Calculated properties

At the BLYP level, Zr2PbP (P63/mmc) (-1.5% biaxial strain in the (10-10) plane, other dimensions held) (remark: doubtful: the average over energy may be far from the value at the Fermi level itself, and can even change the other way) shows a D(E) averaged from about 0.2 eV below to about 0.2 eV above EF of 0.741 states/eV per atom.
According to PBE0, InBrI2 (P-1) (at 4 GPa) has a calculated energy band gap of 2.32 eV.
At the PBEsol level, monoclinic InGeSb (Cm) shows a density of 7.117 g/cm³, a nearest-neighbor distance averaged over all atoms of 2.810 Å, an a of 6.388 Å, a lattice parameter b of 5.653 Å, a lattice parameter c of 8.222 Å and an angle between the a and c axes of the conventional cell of 103.6 degrees.
According to BEEF-vdW, orthorhombic Nb6Co5Cu (Immm) has a net magnetization of 0.72 μ_B/atom.
At the r2SCAN0 level, KScS2 (C2) (on the lattice of KAlS2) shows a calculated minimum direct band gap of 4.173 eV.
According to r2SCANh, trigonal HgCd3Se2Te2 (P3m1) has a calculated energy band gap of 0.63 eV.
At the rVV10 level, C5H12Cl2N4OZn (P-1) (at 3 GPa) (remark: without LO-TO splitting) shows an ω_max(Γ) of 3430 cm⁻¹.
According to r2SCAN+D3(BJ)-ATM, triclinic C6H4F4Br2P2 (P-1) has an enthalpy of formation of -0.46 eV/atom.
At the r2SCAN+rVV10 level, triclinic CrOBrCl3 (P1) (cell parameters taken from MoOBrCl3) (remark: doubtful: the cells may be in different spin or electronic states, so their differences needn't come from the stated change) shows a calculated energy band gap of 0.00 eV.
At the r2SCAN level, tetragonal Pt5NiAu4 (P4/mmm) shows a calculated energy band gap of 0.00 eV.
At the HSE06 level, 6H-SiC (P63mc) (+1.5% shear strain between [1-100] and [11-20]) shows a calculated energy band gap of 2.81 eV. Experiment gives unstrained SiC (α (mainly 6H), P63mc) a band gap of 2.86 eV (298 K).
According to PBEsol, monoclinic Mg2GeSiO6 (Cc) (uniaxially strained by -1.2% along [001]) has an average volume per atom of 10.5 Å³/atom.
According to r2SCAN, Ba2HfTaO6 (P4/mmm) has an average volume per atom of 14.1 Å³/atom.
According to r2SCAN, monoclinic Fe2Pt3Ni2 (Cm) ((010) biaxial strain, ε = -3%) has a net magnetization of 1.22 μ_B/atom.
At the r2SCAN level, rhombohedral YAlB2O6 (R-3) shows an average electron effective mass of 1.47 m_e.
At the LDA level, cubic HfMnRhFe (F-43m) shows a net magnetization of 1.11 μ_B/atom.
At the PBEsol level, rhombohedral Zn3Ga2Se6 (R3) ((10-10) biaxial strain, ε = +2%) shows a hole conductivity effective mass (directional harmonic mean) of 0.328 m_e, an E(ε) − E(0) of 5.025 meV atom⁻¹ and an average in-plane stress (σxx + σyy)/2 (tensile > 0) of 1.812 GPa.
According to PBEsol, tetragonal In5PBi4 (I-4) (under an applied pressure of 3 GPa) has an average volume per atom of 32.5 Å³/atom.
According to HSE06, cubic sodium selenide (Pn-3m) (cell parameters taken from Ag2Se) has a calculated minimum direct band gap of 2.497 eV, a hole conductivity effective mass (directional harmonic mean) of 0.923 m_e, an elastic stiffness c11 of 27.36 GPa, an elastic stiffness c12 of 44.80 GPa and an elastic stiffness c44 of -7.25 GPa.
According to PET-OMat-S (machine-learned potential), rhombohedral LiYbTe2 (R-3m) has an average volume per atom of 28.2 Å³/atom.
According to TASK, Hf2Sn3S4Se6 (P3m1) has a calculated energy band gap of 1.23 eV.
At the r2SCAN level, cubic CsSrH3 (Pm-3m) (uniaxially strained by -1% along [001]) shows an E(ε) − E(0) of 0.506 meV atom⁻¹ and a uniaxial normal stress (compression negative) of -0.470 GPa.
At the MACE-MPA-0 (machine-learned potential) level, monoclinic Sc8MnCu2 (C2/m) shows an enthalpy of formation of -0.10 eV/atom.
According to rev-vdW-DF2, rhombohedral SnSeHBr (R3m) has an enthalpy of formation of 0.01 eV/atom.
According to MS0, tetragonal PuNTe (P4/nmm) has a net magnetization of 1.15 μ_B/atom.
At the r2SCAN+rVV10 level, trigonal Li14Mn2O9 (P-3) ((0001) biaxial strain, ε = +3%) shows a largest on-site spin moment of 3.990 Bohr magnetons, an E(ε) − E(0) of 7.338 meV atom⁻¹ and an average in-plane stress (σxx + σyy)/2 (tensile > 0) of 4.099 GPa.
At the r2SCAN+rVV10 level, monoclinic WTa3S7Te (Pm) shows an average volume per atom of 20.4 Å³/atom.
At the PBEsol level, tetragonal Pb2ZrO4 (I4/mmm) shows an average electron effective mass of 0.38 m_e.
According to PBEsol, rhombohedral Zn2LaBiO6 (R-3) ([11-20], [1-100] shear strain component = +3.6%) has an average electron effective mass of 0.46 m_e.
At the PBEsol+SOC level, cubic TbNi4Au (F-43m) shows a net magnetization of 1.12 μ_B/atom.
According to HISS, cubic Ru2FeAl (Fm-3m) (remark: not the ground state) has a calculated energy band gap of 0.00 eV.
According to PBEsol, triclinic In2AlGaSe6 (P1) (uniaxially strained by +2.25% along [001]) has a calculated energy band gap of 0.91 eV.